Calculated properties

We ran B2GP-PLYP-D3(BJ)//ωB97X-D3(BJ) on gaseous RuO2 (name: ruthenium dioxide) (remark: not checked against measurements) and found that its adiabatic ionization energy (AIE) is 10.09 eV, its vertical electron affinity is 1.95 eV, its adiabatic electron affinity (AEA) is 2.12 eV and its VDE of the anion is 2.03 eV. When gaseous CH2I (name: iodomethyl radical) is calculated with ωB97M-V//ωB97X-D3(BJ), the adiabatic ionization energy (AIE) is 8.35 eV. We ran ωB97M-V//ωB97X-D3(BJ) on gaseous As(tBu)Cl (name: (tert-butyl)chloroarsenic) (remark: not checked against measurements) and found that its adiabatic ionization energy (AIE) is 7.79 eV. When gaseous CoCp(CNMe) (name: (cyclopentadienyl)(methyl isocyanide)cobalt) is calculated with ωB97M-V//ωB97X-D3(BJ) (remark: not checked against measurements), the adiabatic ionization energy (AIE) is 6.03 eV. We ran B2GP-PLYP-D3(BJ)//ωB97X-D3(BJ) on gaseous SeMe(CF3) (name: methyl(trifluoromethyl)selenium) (remark: not checked against measurements) and found that its adiabatic ionization energy (AIE) is 9.22 eV, its adiabatic EA with the anion optimized to a complex of weakly interacting fragments is 0.25 eV and its negative-ion vertical detachment energy (ion made up of loosely held fragments) is 3.16 eV. We ran CCSD(T)//ωB97X-D3(BJ) on gaseous TiI3 (name: titanium triiodide) (remark: not checked against measurements; a large triples correction) and found that its adiabatic ionization energy (AIE) is 8.00 eV. When gaseous Zn(OEt) (name: ethoxozinc) is calculated with r2SCAN-D4//ωB97X-D3(BJ) (remark: not checked against measurements; the ion is at best metastable), the adiabatic ionization energy (AIE) is 8.23 eV. When gaseous CH3 (name: methyl radical) is calculated with PBE0-D3(BJ)//ωB97X-D3(BJ), the adiabatic ionization energy (AIE) is 9.99 eV.